Computed values

Within r²SCAN, the pair formed by an off-center O_Ni substitutional defect and an interstitial H atom in cubic NiAl (nickel monoaluminide) [Pm-3m, cubic] (CsCl type structure, 108-site supercell, 2.43 Å apart, sharing no host neighbours, H beside 1 Ni, O beside 4 Al and 1 Ni) is found to have a displacement of O off the lattice site of 1.16 Å.